Within LAK ΔSCF on r²SCAN geometries, an O atom (of a hydroxyl; neighbours Zn at 1.93 Å (which has 4 O), Ga at 1.96 Å (5 O); H at 0.981 Å; 0.98 Å from the defect) at interstitial H (charge -1; as a hydroxyl; nearest metals Ga at 2.4 Å, Zn at 2.5 Å, Zn at 2.5 Å, Zn at 2.9 Å and Ga at 3.1 Å) in low-density amorphous InGaZnO4 (5.53 g/cm³) (remark: a learned potential made the glass; it may ionize in a larger cell; metals trap two of the electrons, and in HSE06 such forms are almost never as stable as charge +1; includes a lasting rearrangement of the glass; without the cell's charged background, about 0.2 eV higher per unit of positive charge) is found to have a XPS chemical shift ΔEb of the O 1s level relative to its mean in the defect-free film of 0.91 eV.